a shorted capacitor of polar (Pca21) Hf0.5Zr0.5O2 (001) between W(110) electrodes, 8 cation planes thick, ordered alloy, bcc W strained to fit the film, single domain, polarization counted from cubic fluorite, with Sn in place of all the outermost cations at its top interface, polarized away from the top interface, planes counted from the interface that the polarization points away from / r2SCAN+rVV10 (remark: not checked against measurements; an interface reacted) / out-of-plane polar offset Δz(cation–anion) at cation plane 2 0.25 Å / out-of-plane polar offset Δz(cation–anion) at cation plane 3 0.27 Å / out-of-plane polar offset Δz(cation–anion) at cation plane 4 0.27 Å / out-of-plane polar offset Δz(cation–anion) at cation plane 5 0.28 Å / out-of-plane polar offset Δz(cation–anion) at cation plane 6 0.28 Å / out-of-plane polar offset Δz(cation–anion) at cation plane 7 0.28 Å
TiN/o-Hf₀.₅Zr₀.₅O₂/TiN stack in short circuit ((001)-oriented Pca2_1 film, Ti-terminated (111) electrodes), 8 cation planes thick, ordered alloy, rock-salt TiN strained to fit the film, abrupt single-domain model, polarization counted from cubic fluorite, polarized from bottom to top, with one added H atom in the top electrode, one per 79 Å², neutral cell, planes counted from the interface that the polarization points away from / r2SCAN+rVV10 (remark: not checked against measurements; the film became distorted at an interface) / out-of-plane polar offset Δz(cation–anion) at cation plane 2 0.25 Å / out-of-plane polar offset Δz(cation–anion) at cation plane 3 0.26 Å / out-of-plane polar offset Δz(cation–anion) at cation plane 4 0.26 Å / out-of-plane polar offset Δz(cation–anion) at cation plane 5 0.26 Å / out-of-plane polar offset Δz(cation–anion) at cation plane 6 0.26 Å / out-of-plane polar offset Δz(cation–anion) at cation plane 7 0.18 Å
shorted capacitor of polar (Pca21) ZrO2 (001) on Ti-ended TiN(111) and under Mo(110), 8 cation planes thick, rock-salt TiN and bcc Mo strained to fit the film, abrupt single-domain model, polarization counted from cubic fluorite, polarized toward the top interface, planes counted from the interface that the polarization points away from / r2SCAN+rVV10 (remark: not checked against measurements) / out-of-plane polar offset Δz(cation–anion) at cation plane 2 0.30 Å / out-of-plane polar offset Δz(cation–anion) at cation plane 3 0.31 Å / out-of-plane polar offset Δz(cation–anion) at cation plane 4 0.31 Å / out-of-plane polar offset Δz(cation–anion) at cation plane 5 0.32 Å / out-of-plane polar offset Δz(cation–anion) at cation plane 6 0.32 Å / out-of-plane polar offset Δz(cation–anion) at cation plane 7 0.32 Å
(001)-oriented polar orthorhombic ZrO₂ (space group Pca2_1) between short-circuited (110)-oriented tungsten electrodes, 8 cation planes thick, bcc W strained to fit the film, abrupt single-domain model, polarization counted from cubic fluorite, with 1/2 O removed for each outermost cation at its top interface, polarized toward the top interface, planes counted from the interface that the polarization points away from / r2SCAN+rVV10 (remark: not checked against measurements) / out-of-plane polar offset Δz(cation–anion) at cation plane 2 0.26 Å / out-of-plane polar offset Δz(cation–anion) at cation plane 3 0.27 Å / out-of-plane polar offset Δz(cation–anion) at cation plane 4 0.28 Å / out-of-plane polar offset Δz(cation–anion) at cation plane 5 0.28 Å / out-of-plane polar offset Δz(cation–anion) at cation plane 6 0.28 Å / out-of-plane polar offset Δz(cation–anion) at cation plane 7 0.28 Å
(001)-oriented polar orthorhombic HfO₂ (space group Pca2_1) between short-circuited (110)-oriented molybdenum electrodes, 8 cation planes thick, bcc Mo strained to fit the film, abrupt single-domain model, polarization counted from cubic fluorite, with 1 O removed for each outermost cation at its top interface, polarized toward the top interface, planes counted from the interface that the polarization points away from / r2SCAN+rVV10 (remark: not checked against measurements) / out-of-plane polar offset Δz(cation–anion) at cation plane 2 0.22 Å / out-of-plane polar offset Δz(cation–anion) at cation plane 3 0.24 Å / out-of-plane polar offset Δz(cation–anion) at cation plane 4 0.24 Å / out-of-plane polar offset Δz(cation–anion) at cation plane 5 0.24 Å / out-of-plane polar offset Δz(cation–anion) at cation plane 6 0.23 Å / out-of-plane polar offset Δz(cation–anion) at cation plane 7 0.22 Å